Simulation summary

transition-state theory on rev-vdW-DF2//r2SCAN+rVV10 run on hydrogen-passivated silicon (110) surface outside the reaction site, reaction SiCl4(g) → SiCl3* + Cl* (dissociative adsorption) at two top atoms that surface each other across a trough (bare Si and bare Si), 1.25 nm² supercell (remark: r2SCAN+rVV10 missed its lab check on barriers) finished: log10 k_ads→TS (k in s⁻¹) at 800 °C = 10.7